First-principles data

| formula | space group | method | remark | ΔEf [eV per atom] | observed |
|---|---|---|---|---|---|
| MnFeIr2 | I-4m2 | PET-OMat-S (machine-learned potential) | - | -0.13 | - |
| TiSnO4 | I-4m2 | HSE | - | -2.42 | - |
| BaPt4In | F-43m | SCAN+rVV10 | - | -0.62 | - |
| Zr3NbN4 | I4/mmm | r2SCAN+SOC | - | -1.73 | - |
| AgAuCdSiS4 | I-4 | r²SCAN | - | -0.49 | - |
| ordered Hg0.25Zn0.75Te | P3m1 | GGA-PBEsol | - | -0.31 | - |
| ScInCaSe3 | Cmcm | r²SCAN | - | -1.51 | - |
| BaPtAl2 | R3m | MS2 | - | -0.65 | - |
| Cd2AlPO2 | Cmc2_1 | GGA-PBEsol | - | -1.13 | - |
| Ba4SnGeSeS7 | P1 | r²SCAN | - | -1.69 | - |
| Y2ZnSb4 | P-4m2 | GGA-PBEsol | - | -0.71 | - |
| ordered Cs0.5Rb1.5Se | P-4m2 | r2SCAN+D3(BJ) | - | -1.28 | - |
| Cs2NaRhCl6 | Fm-3m | GGA-PBEsol | - | -1.51 | - |
| KLaTl2I6 | R3 | r2SCAN+D3(BJ) | doubtful: it includes the strain energy of another functional's geometry | -1.54 | - |
| NbNi | P4/nmm | r2SCAN+rVV10 | - | -0.13 | NbNi (phase not stated): formation enthalpy -45.2 kJ/mol |
| InSbO4 | F-43m | rSCAN | - | -1.29 | - |
| VFeRhPt | Pmmm | DFT-LDA | doubtful: it includes the strain energy of another functional's geometry | -0.33 | - |
| C15 Laves phase BaPd2 | - | GGA-PBEsol | - | -0.62 | - |
| MgBeAsH | P3m1 | r²SCAN | - | -0.32 | - |
| MoSSe | Pnma | GGA-PBEsol | - | -0.46 | - |
| K2ZrCl2I4 | C2/m | r²SCAN | - | -1.77 | - |
| Cs3Rb3Zn2HgTe3 | Imm2 | r2SCAN+D3(BJ)-ATM | doubtful: it includes the strain energy of another functional's geometry | -0.73 | - |
| YPb2SbO6 | C2/m | GGA-PBEsol | - | -1.92 | - |
| NaGaS2 | P-3m1 | GGA-PBEsol | - | -0.88 | - |
| BaLaCuS2Se | Cmcm | vdW-DF2 | - | -1.87 | - |
| Pb8SSe6Te | Cmmm | PET-OMAD-S (machine-learned potential) | - | -0.51 | - |
| Pd2AuCu2 | C2/m | BEEF-vdW | - | -0.11 | - |
| SrCa2LiN | P4/mmm | PET-OMAD-S (machine-learned potential) | - | -0.41 | - |
| BaCu2P4 | Fddd | r2SCAN+rVV10 | - | -0.37 | - |
| NaFe2BiO6 | R3 | GGA-PBEsol | - | -1.33 | - |
| Co2PtAl3 | P4/mmm | TPSS | doubtful: it includes the strain energy of another functional's geometry | -0.71 | - |
| NaLiSeO4 | F-43m | WC | - | -1.24 | - |